Calculated properties

Compound	Symmetry	Case	Method	Remark	Surface energy [J/m²]
Sr2Ca2SbBiO	I4mm	(100) surface, 11.9 Å film	SevenNet-l3i5+D3(BJ) (machine-learned potential)	-	0.85
(100)-oriented tetragonal YPtZnAl2 surface	I4mm	6.1 Å thick layer	PET-MAD-S 1.6 (machine-learned potential)	-	1.53
(11-20)-oriented hexagonal SrPt2Si surface	P6_222	7.2 Å thick layer	HSE12s	doubtful: it includes the strain energy of another functional's geometry	1.39
(11-20)-oriented trigonal La2Pt3PdSn2 surface	P3m1	6.9 Å thick layer	HSE06	doubtful: it includes the strain energy of another functional's geometry	1.12
(100)-oriented tetragonal LaIrSbO surface	P4/nmm	6.3 Å thick layer	PBEsol	-	1.18
(001)-oriented cubic ZrS2 surface	Fd-3m	7.7 Å thick layer	PBEsol	-	0.58
(101)-oriented tetragonal Ba2La4Sb3O2 surface	I4/mmm	4.8 Å thick layer	HSE06	doubtful: it includes the strain energy of another functional's geometry	0.64
(110)-oriented tetragonal CdSn4Te5 surface	I4	13.9 Å thick layer	PBEsol	-	0.33